optB88-vdW gives La2AsSe(110) surface (P4/mmm, No. 123) (9.1 Å thick film) (remark: doubtful: it includes the strain energy of another functional's geometry) a surface energy γ of 0.7 J/m2. PBEsol gives GaInNSb(100) surface (Pmn21, No. 31) (9.6 Å thick film) a surface energy γ of 0.4 J/m2.